First-principles data

When the (001) facet of MoSi2 in Pnma, No. 62 (film 4.2 angstroms in thickness) is calculated with PBEsol+DMFT, the largest paramagnetic-state d-shell local moment at long times is 0.149 Bohr magnetons, the highest instantaneous on-site magnetic moment of the d electrons is 1.752 Bohr magnetons and the effective mass enhancement is 1.126.

We ran PBEsol+DMFT on Mn substituting for Fe (Mn_{Fe}) (site 2 of 3) in NiFe7 in P4/mmm, No. 123 (1 out of 28) and found that its largest paramagnetic-state d-shell local moment at long times is 0.956 Bohr magnetons and its highest instantaneous on-site magnetic moment of the d electrons is 2.193 Bohr magnetons.